DFT results

Crystal, Space group, Case, Functional, Remark, Result
cubic ScV3Ir12, Im-3m, -, r²SCAN, -, formation energy per atom -0.59 eV/atom
2H-VS2, -, "two-dimensional (2D) nanosheet, 4 layers", r²SCAN+rVV10, -, average DOS within approximately ±0.2 eV of the Fermi level 0.151 states/eV per atom; spin polarisation of the electronic states near the Fermi level -53.06 %; largest atomic spin magnetic moment 1.018 Bohr magnetons
CsCl-type CoSi, Pm-3m, "Sn substituting for Co, 1 in 16", r²SCAN, "doubtful: the cells may differ in a second way, such as a distortion that only some of them made, so their differences needn't come from the stated change", average DOS within approximately ±0.4 eV of the Fermi level 0.369 states/eV per atom; spin polarisation of the electronic states near the Fermi level 1.58 %; total spin magnetic moment of the cell 1.456 Bohr magnetons; largest atomic spin magnetic moment 0.775 Bohr magnetons
β-Al2TiO5, -, "Mn_Ti, 1 in 6", GGA-PBEsol, -, total spin magnetic moment of the cell 3 Bohr magnetons; largest atomic spin magnetic moment 2.428 Bohr magnetons
tetragonal VMo7, P4/mmm, "Ta_V, 1 in 4", HSE, -, energy of substitution -0.01 eV
tetragonal MgGa2Te4 (101), I-42m, 21.4 Å film, MACE-MPA-0 (machine-learned potential), -, γ_surf 0.23 J m⁻²
MgZn3W4O16, P2, -, r²SCAN+D3(BJ)-ATM, -, calculated largest eigenvalue gap in the neighborhood of the Fermi level 3.418 eV; calculated energy gap between occupied and unoccupied states 3.418 eV
trigonal Au4AgCu2Sn5, P3m1, -, GGA-PBEsol, -, average DOS within approximately ±0.4 eV of the Fermi level 0.379 states/eV per atom
tetragonal CoPt4Ni4 (100), I4/mmm, 11.9 Å film, GGA-PBEsol, -, γ_surf 2.51 J m⁻²
orthorhombic In2TeS, Pmn21, -, GGA-PBEsol, -, reciprocal of the direction-averaged inverse hole effective mass 0.434 m_0; G_VRH 17.63 GPa; E_Hill 44.02 GPa; polycrystalline Poisson's ratio ν (Hill average) 0.249; v_L (polycrystal) 2.987 km/s
monoclinic Hf5TiC2N4, C2/m, -, rSCAN, doubtful: it includes the strain energy of another functional's geometry, formation energy per atom -1.77 eV/atom
monoclinic YAgS2 (100), C2, 6.6 Å film, LDA, doubtful: it includes the strain energy of another functional's geometry, γ_surf 0.63 J m⁻²
hexagonal YbPdPb, P-62m, "Y_Yb, 1 in 9", r²SCAN, doubtful, energy of substitution -0.24 eV
monoclinic Ge2ZrF8, C2/m, "two-dimensional (2D) nanosheet, 1 layer", r²SCAN+rVV10, doubtful, reciprocal of the direction-averaged inverse hole effective mass 1.699 m_0
tetragonal YVO4, I41/amd, "Rh_Y, 1 in 6", HSE, -, lattice parameter along the a axis 7.105 Å; c-axis length 6.219 Å; average distance from the dopant site to its 8 nearest neighbors 2.318 Å; ΔV_atom/V_atom -1.195 %
Ba4CaTe5, -, "(11-20) surface slab, about 10 Å thick ({110} on the underlying cubic axes), with Pb for the outermost Ba", LDA, -, electron affinity 4.41 eV
hexagonal SrPt3Ga2, P6/mmm, "H_i^{0}, 36-atom cell", SG4, -, average DOS within approximately ±0.4 eV of the Fermi level 0.293 states/eV per atom
Ag3SO4F, P-43m, "Na substituting for Ag, 1 in 12", MACE-MPA-0 (machine-learned potential), -, energy of substitution -3.38 eV
monoclinic RbAuSeS2 (001), C2/c, 13.7 Å film, sX-LDA, -, ionization energy 5.45 eV
orthorhombic SrZrN2, Imma, -, r²SCAN, -, formation energy per atom -1.30 eV/atom
hexagonal ScZn2, P63/mmc, "V_Sc^{0}, 36-atom cell, Zn-rich", SevenNet-l3i5 (machine-learned potential), -, formation energy 0.53 eV
CaCuPtGe2, I-4m2, "(100) surface, 6.3 Å film", HSE12+SOC, doubtful, average DOS within approximately ±0.2 eV of the Fermi level 0.404 states/eV per atom
tetragonal SnCdSe2 (110), P4/mmm, 11.6 Å film, r²SCAN, doubtful: it includes the strain energy of another functional's geometry, γ_surf 0.25 J m⁻²
tetragonal W2Pt6Cu3Ag, I4mm, -, EAM (force field), -, volume 14.5 Å³/atom
rhombohedral Al7As2Sb5, R3m, "Pb_Al (site 3 of 7), 1 in 21", GGA-PBEsol, doubtful: it relaxed to a cell whose proportions differ from the given one's by over 8%, total spin magnetic moment of the cell 0.333 Bohr magnetons; largest atomic spin magnetic moment 0.042 Bohr magnetons
BaAg2Al2, P4/nmm, -, GGA-PBEsol, -, average DOS within approximately ±0.4 eV of the Fermi level 0.628 states/eV per atom
MgRuIn2, Cmcm, "(110) surface, 9.7 Å film", r²SCAN+rVV10, -, vacuum work function 3.73 eV
trigonal Mg2CdHgSe4, P3m1, -, LDA, -, calculated band-gap energy 0.33 eV
rocksalt NbC, -, "N_C, 1 in 27", r²SCAN+D3(BJ)-ATM, -, average DOS within approximately ±0.4 eV of the Fermi level 0.350 states/eV per atom
monoclinic SrMoO4 (001), P21/c, 7.0 Å film, HSE, -, electron affinity 2.66 eV
hexagonal Mg14NiSn, P-6m2, "V_Mg^{0} (next to 10 Mg and 2 Sn), 32-atom cell, from the pure elements", LDA, doubtful: it includes the strain energy of another functional's geometry, formation energy 0.96 eV
LiNbO3-type MgTiO3 (11-20), R3c, 5.1 Å film, LDA+U, -, ionization energy 6.59 eV